DFT results

| crystal | system | functional | remark | molecular adsorption energy (negative if bound) [eV] |
|---|---|---|---|---|
| amorphous SiO2 surface bearing 4.1 OH groups per nm² | Mo(CO)6 adsorbed on a full inhibitor layer of butyltrihydroxysilane (bound by Si(nBu)(OH)3 + H* → SiC4H11O2* + H2O; 2.8 per nm²), less one molecule per cell,, surface cell area 1.45 nm² | optB88-vdW//r2SCAN+rVV10 | not checked against measurements; one patch of a glass that a learned potential made; the slab has a lower form | -1.04 |